Simulation summary

Cu$_3$Au$_2$ (R$\bar{3}$m) | PET-MAD-S 1.6 (machine-learned potential) | energy of formation 0.09 eV/atom
TlHClBr (Cm) | optB88-vdW (remark: doubtful: it includes the strain energy of another functional's geometry) | energy of formation -0.85 eV/atom
Ni$_2$NbTa (Imma) | HSE06 hybrid DFT | energy of formation -0.19 eV/atom
CaY8 (I4/mmm) | PET-MAD-S 1.6 (machine-learned potential) | energy of formation 0.08 eV/atom